Simulation summary

| crystal | symmetry | case | method | remark | result | observed |
|---|---|---|---|---|---|---|
| corundum-type In2O3 | R-3c, rhombohedral | ε_biax = -1% in the (0001) plane | GGA-PBE | - | strain energy E_s 2.604 meV per atom; half-trace of the in-plane stress tensor (compression negative) -2.959 GPa | - |
| HfNb3O8 | Pmmm | - | MACE-MPA-0 (machine-learned potential) | - | minimum optical phonon frequency ω_min at the Γ point (imaginary modes negative) 33.03 cm-1 | - |
| InGaPBi | P3m1, trigonal | - | GGA-PBE | - | mean Fermi velocity ⟨v_F⟩ 3.706 10⁵ m/s | - |
| Zr2VRu3Si3 | Amm2 | - | GGA-PBEsol | - | unit-cell edge length a 3.631 Å; cell parameter along the b axis 11.11 Å; unit-cell parameter c 6.621 Å; density 7.722 g/cm³; mean nearest-neighbour (NN) spacing 2.505 Å; d_min(Si–first shell) 2.377 Å | - |
| TaNb2VO10 | Amm2 | - | r²SCAN | - | minimum optical phonon frequency ω_min at the Γ point (imaginary modes negative) -119.9 cm-1 | - |
| Ca3BeF8 | Cmmm | - | AM05 | - | cell volume per atom 12 Å³/atom | - |
| Sr2NbTiO6 | P4/mmm, tetragonal | ε_biax = +3% in the (001) plane | GGA-PBEsol | - | out-of-plane strain ε_⊥ for the (001) orientation -1.417 % | - |
| zinc-blende CuCl | F-43m, cubic | - | MACE-MPA-0 (machine-learned potential) | - | formation energy from the elements -0.5 eV/atom | formation enthalpy = -137 kJ/mol (298 K) |
| NaTlNi2O3 | P212121, orthorhombic | - | r²SCAN | - | maximum site-projected spin moment 1.580 Bohr magnetons | - |
| HfTi3N4 | Cmmm | +1% biaxial strain in the (100) plane | GFN1-xTB (tight binding) | - | strain energy E_s 2.918 meV per atom; half-trace of the in-plane stress tensor (compression negative) 4.059 GPa | - |
| BaCaTi2O6 | P4/mmm, tetragonal | - | PW91 | - | cell volume per atom 12 Å³/atom | - |
| TaNb2CN2 | P-6m2, hexagonal | - | PW91 | - | computed band gap 0.0 eV | - |
| Mg2SnGeO6 | R3, rhombohedral | ε_biax = -0.5% in the (0001) plane | GGA-PBE | - | electron effective mass m* 0.31 m0 | - |
| cubic CsPbBr3 | - | sheared by +3.6% between the [110] and [001] axes | PET-OMAD-S (machine-learned potential) | without LO-TO splitting | highest optical phonon frequency at Γ 98 cm-1 | - |
| BiVC2 | R3m, rhombohedral | - | PET-OMat-S+D3(BJ) (machine-learned potential) | doubtful: the cell is unstable against strain in DFT | K_0 107 GPa | - |
| MnFe4Ni11 | Cm, monoclinic | - | AM05 | - | DOS within ~0.4 eV of E_F 1.051 states/eV per atom; near-E_F spin polarization -46.69 %; maximum site-projected spin moment 3.078 Bohr magnetons | - |